Calculated properties

[r²SCAN] CsMn2NbWSi8O24 (P2) (remark: the magnetic order is undecided): max. atomic moment = 4.11 Bohr magnetons, saturation magnetisation μ_0M_s = 0.00 T, E(lowest non-FM order) − E(FM) = 0.0 meV per magnetic atom
[r²SCAN] monoclinic Zr₄BN (C2/m, no. 12), copper dissolved at low concentration: E_sol(Cu) = 0.20 eV, heat of solution of copper at its solubility limit = 0.79 eV, Cu-induced volume change per dopant atom = 8.4 Å³, heat of solution at saturation minus that from the element = 0.60 eV